Calculated properties

r2SCAN+rVV10 gives Hf3ZnC2 (P6_3/mmc, #194) an enthalpy of formation of -0.8 eV atom⁻¹.
r²SCAN predicts that TlNi3S3 (R-3, #148) has an enthalpy of formation of -0.4 eV atom⁻¹.